Computed values

diamond cubic silicon, point defect Fe_Si, net spin 4 μB at charge 0 and 5 μB at charge -1 | r²SCAN (remark: the spin is unsure) | mass-weighted atomic displacement between the relaxed 0 and -1 charge states: 1.20 amu^½ Å | maximum atomic displacement between charge states 0 and -1: 0.07 angstrom
gas-phase reaction CH3NCCH2 → CH2CN + CH3 | PBE0-D3(BJ) | molar enthalpy of reaction at 298 K: 228.5 kJ/mol | reaction entropy ΔS at T = 298 K and p = 1 bar: 154 J/(mol K)
Si0.5Ge0.5(100)-(2×1) with the dangling bond of every dimer atom saturated by one H, C atom (in C4F6; bonded to 2 F and C, and to Si of the surface) of reacted hexafluorobutadiene (inserted into a surface Ge-Si bond), coverage 0.82 per nm² | PBEsol ΔSCF on r2SCAN+rVV10 geometries (remark: not checked against measurements; one random arrangement of the alloy; other products may be lower) | ΔBE(C 1s) vs. C bonded to 2 F and C in C4F6(g): -2.43 eV
gaseous tris(dimethylamino)silane (SiH(NMe2)3), Si atom (bonded to H and 3 N), isolated molecule | PBEsol ΔSCF on r2SCAN+rVV10 geometries | Si 2p3/2 binding energy (referenced to the vacuum level, calibrated to one measured line): 106.08 eV | XPS chemical shift of Si 2p3/2 vs. Si bonded to 4 H in SiH4(g): -1.01 eV
CH2CHCHCH2O adsorbed on Ru(10-11) | RPBE//rev-vdW-DF2 (remark: the same calculation in rev-vdW-DF2 missed its lab check) | reaction energy to form it from the gases CH4, H2O and H2: 4.28 eV
amorphous InGaZnO4 (cooled at 3 K/ps), Ga atom (neighbours O at 1.87, 1.90 and 1.92 Å; H at 1.53 Å; nearest metal Ga at 2.96 Å; 1.53 Å from the defect) at an O vacancy holding one H (charge -1; as H on metal; the missing O was bonded to 3 Ga; nearest metals Ga at 1.9 Å, Ga at 2.4 Å, Ga at 2.5 Å, Ga at 2.7 Å and Zn at 3.4 Å) | r2SCAN ΔSCF (remark: not checked against measurements; a learned potential made the glass; it may ionize in a larger cell; metals trap two of the electrons, and in HSE06 such forms are almost never as stable as charge +1; without the cell's charged background, about 0.2 eV higher per unit of positive charge) | Ga 2p core-level binding energy shift relative to the Ga average in the defect-free film: 0.09 eV
a-In-Zn-O (cation ratio In:Zn = 2:1), O atom (bonded to 3 In and 1 Zn; 3.02 Å from the defect) at an O vacancy holding one H (charge +1; as H on metal; the missing O was bonded to 3 In and 1 Zn; nearest metals Zn at 1.8 Å, In at 2.1 Å, In at 2.3 Å, In at 2.6 Å and In at 3.4 Å) | r²SCAN (remark: such values missed their lab check; a learned potential made the glass) | NQCC C_Q for ¹⁷O: 3.28 MHz | asymmetry parameter of the nuclear quadrupole interaction: 0.63
amorphous In-Ga-Zn oxide (In:Ga:Zn = 2:1:3), hydroxyl's H at interstitial H (charge -1; with two electrons trapped on metals) | HSE06 on r2SCAN geometries (remark: such values missed their lab check, which had only other elements; a learned potential made the glass; most sites may ionize in a larger cell; most sites include a lasting rearrangement of the glass; most sites are probably less stable than at charge +1) | avg. absolute ²H QCC (C_Q, 8 sites): 0.202 MHz | smallest absolute ²H quadrupole coupling constant C_Q among 8 sites: 0.089 MHz | max abs(C_Q) for ²H over 8 sites: 0.285 MHz | spread (1 s.d.) in the absolute value of the nuclear quadrupole coupling constant C_Q of ²H among 8 sites: 0.082 MHz